DFT results

PBEsol predicts that monoclinic Au₂InSeS₂ (Cc) has an average volume per atom of 23 A^3/atom.